1. wurtzite AlN (space group P63mc), Be on Al's site next to a vacancy of N, charge -1, spin 1/2, about Cs symmetry, nucleus: Al with 3 N at 1.92 to 1.96 Å, 2.98 Å from the atom with the most spin, mean of 2 alike: HSE06 (remark: the isotropic part lacks core polarization) ²⁷Al isotropic hyperfine coupling constant 85.2 MHz, ²⁷Al dipolar hyperfine coupling b (A<sub>∥</sub> = a<sub>iso</sub> + 2b) 14.1 MHz
2. α-alumina (space group R-3c), Co interstitial defect (Co<sub>i</sub>), charge +1, spin 1, about S6 symmetry, nucleus: Al with 6 O at 1.84 to 1.97 Å, 3.68 Å from the atom with the most spin, mean of 6 alike: DD-PBE0 on HSE06 geometries (remark: the isotropic part lacks core polarization) ²⁷Al isotropic hyperfine coupling constant 1.80 MHz, ²⁷Al dipolar hyperfine coupling b (A<sub>∥</sub> = a<sub>iso</sub> + 2b) 0.48 MHz